Calculated properties

compound	space group	method	result	experiment
TiSiC2	P6_3mc	MACE-MPA-0 (machine-learned potential)	VRH shear modulus G 57.19 GPa; modulus of elasticity (Hill average) 150.5 GPa; C11 293.1 GPa; C12 134.7 GPa; C13 113.5 GPa; C33 114.2 GPa	-
hexagonal yttria	P-3m1	DFT-r2SCAN	VRH shear modulus G 51.74 GPa; modulus of elasticity (Hill average) 139.3 GPa; C11 261.6 GPa; C12 148.6 GPa; C13 100.6 GPa	Y2O3 (Ia-3): shear modulus 67 GPa, Young's modulus 175 GPa (298 K)
Cs2PtSb2	Cmcm	MACE-MPA-0 (machine-learned potential)	VRH shear modulus G 7.94 GPa; modulus of elasticity (Hill average) 20.66 GPa; Poisson's ratio (Hill) 0.300; longitudinal wave velocity of the polycrystalline aggregate 2.210 km s⁻¹; polycrystalline shear wave velocity 1.181 km s⁻¹; elastic Debye temperature θ_D 113.8 K	-
Ni4PdAl3	P4/mmm	PET-OMat-S (machine-learned potential)	VRH shear modulus G 70.12 GPa; modulus of elasticity (Hill average) 184.4 GPa; C11 253.5 GPa; C12 98.43 GPa; C13 147.5 GPa; C33 200.0 GPa	-
TiV2Ga3	Cmmm	MACE-MPA-0 (machine-learned potential)	VRH shear modulus G 64.41 GPa; modulus of elasticity (Hill average) 167.0 GPa; Poisson's ratio (Hill) 0.297; longitudinal wave velocity of the polycrystalline aggregate 5.725 km s⁻¹; polycrystalline shear wave velocity 3.078 km s⁻¹; elastic Debye temperature θ_D 418.5 K	-
zinc indium selenide	R3m	SevenNet-0+D3(BJ) (machine-learned potential)	VRH shear modulus G 8.97 GPa; modulus of elasticity (Hill average) 24.97 GPa; C11 61.07 GPa; C12 34.90 GPa; C13 24.29 GPa; C33 58.57 GPa	-
Mn5Pd	Amm2	SevenNet-0 (machine-learned potential)	VRH shear modulus G 68.70 GPa; modulus of elasticity (Hill average) 189.1 GPa; Poisson's ratio (Hill) 0.376; longitudinal wave velocity of the polycrystalline aggregate 6.259 km s⁻¹; polycrystalline shear wave velocity 2.788 km s⁻¹; elastic Debye temperature θ_D 409.9 K	-
Cs2AgAuTe2	P-6m2	LDA+SOC	VRH shear modulus G 15.17 GPa; modulus of elasticity (Hill average) 39.66 GPa; C11 75.79 GPa; C12 48.02 GPa; C13 14.66 GPa; C33 37.92 GPa	-
MgPdO3	P6_3/mmc	MACE-MPA-0 (machine-learned potential)	VRH shear modulus G 14.52 GPa; modulus of elasticity (Hill average) 41.35 GPa; Poisson's ratio (Hill) 0.424	-
TiVO4	Pmc21	SevenNet-0 (machine-learned potential)	VRH shear modulus G 19.17 GPa; modulus of elasticity (Hill average) 52.68 GPa; Poisson's ratio (Hill) 0.374; longitudinal wave velocity of the polycrystalline aggregate 5.975 km s⁻¹; polycrystalline shear wave velocity 2.683 km s⁻¹; elastic Debye temperature θ_D 351.0 K	-
Zr3PtPdNiCd3	P-62m	MACE-MPA-0 (machine-learned potential)	VRH shear modulus G 29.92 GPa; modulus of elasticity (Hill average) 82.65 GPa; C11 155.6 GPa; C12 105.1 GPa; C13 103.3 GPa; C33 122.9 GPa	-
Cd2ZnC10N4O8H14Cl4	P-1	DFT-PBEsol	VRH shear modulus G 8.25 GPa; modulus of elasticity (Hill average) 21.82 GPa; Poisson's ratio (Hill) 0.322; longitudinal wave velocity of the polycrystalline aggregate 3.637 km s⁻¹; polycrystalline shear wave velocity 1.864 km s⁻¹	-